First-principles data

| crystal | space group | case | theory | remark | electron affinity [eV] |
|---|---|---|---|---|---|
| LaTeO<sub>4</sub>F (010) surface | C2/m, #12 | film 7.6 angstroms in thickness | DFT (PBEsol) | - | 4.37 |
| MgS<sub>2</sub> (11-20) surface | R-3m, #166 | film 9.8 angstroms in thickness | HSE06@PBE | - | 3.53 |
| PtSSe | C2/m, #12 | free-standing 2D crystal, number of layers: 1 | DFT-LDA | - | 4.69 |
| K<sub>2</sub>NaNbO<sub>4</sub> (100) surface | I-4, #82 | film 8.6 angstroms in thickness | BEEF-vdW | - | 1.91 |
| SrSeO4 | I41/a | (001) surface, 6.1 Å film | HLE17 | - | 4.38 |
| InAlO<sub>3</sub> (11-20) surface | R3c, #161 | film 5.1 angstroms in thickness | DFT (PBEsol) | - | 4.80 |
| ZrTeSe<sub>4</sub> | C2/m, #12 | free-standing 2D crystal, number of layers: 1 | HSE06+D3 | - | 4.51 |
| BaRu<sub>2</sub>O<sub>6</sub> (11-20) surface | P-31m, #162 | film 5.3 angstroms in thickness | HSE06 hybrid DFT | doubtful: this k-mesh is coarse for a metal | 4.88 |
| In<sub>3</sub>GaTe<sub>2</sub>Se<sub>2</sub> | Pm, #6 | free-standing 2D crystal, 2-layer | HSE06+D3 | doubtful | 4.28 |
| CdHg2SeTe2 | Cmc21 | (100) surface, 6.7 Å film | HSE06 hybrid DFT | - | 3.88 |
| Al2SSe2 | Imm2 | (110) surface, 10.8 Å film | HISS | - | 3.77 |
| AcZnPO (100) surface | P4/nmm, #129 | film 14.3 angstroms in thickness | r2SCAN+D3(BJ) | - | 2.57 |
| Cd<sub>3</sub>S<sub>2</sub>Te (10-10) surface | P6<sub>3</sub>mc, #186 | film 11.1 angstroms in thickness | DFT (PBEsol) | - | 4.41 |
| K<sub>2</sub>NaScF<sub>6</sub> (100) surface | I4/m, #87 | film 8.9 angstroms in thickness | HSE12s | - | 1.46 |
| Cu<sub>2</sub>MoSe<sub>4</sub> | I-42m, #121 | free-standing 2D crystal, 3-layer | r2SCAN+rVV10 | - | 4.41 |
| YFeF<sub>6</sub> | - | Co<sub>Fe</sub> defect in a sheet, x_Co = 16.7% | r2SCAN meta-GGA | - | 7.26 |
| Ga4TeSeS2 | Pm | 2D slab, 2-layer-thick film | mTASK | doubtful | 2.72 |
| InSbSe<sub>3</sub> | - | free-standing 2D crystal | DFT (PBEsol) | doubtful | 4.63 |
| LaCoN<sub>3</sub> (010) surface | C2/m, #12 | film 6.0 angstroms in thickness | HSE06 hybrid DFT | - | 2.22 |
| Ca2B2SiO7 | P-421m | (100) surface, 3.5 Å film | HSE06 hybrid DFT | - | 1.47 |
| Rb<sub>3</sub>HCl<sub>2</sub> | - | (11-20)-oriented slab, approx. thickness: 9 Å, orientation: {110} (parent cubic basis), substitution: Cs for outermost Rb | r2SCAN meta-GGA | - | 0.52 |
| Tl<sub>2</sub>Pb<sub>2</sub>Se<sub>3</sub> (110) surface | C2/m, #12 | film 8.2 angstroms in thickness | GAM | - | 3.19 |
| Ca<sub>2</sub>SCl<sub>2</sub> | R-3m, #166 | free-standing 2D crystal, 3-layer | PBEsol+D3(BJ) | - | 3.45 |
| Mg<sub>2</sub>Cd<sub>3</sub>Te<sub>5</sub> (11-20) surface | R3m, #160 | film 9.2 angstroms in thickness | HSE06 hybrid DFT | - | 3.47 |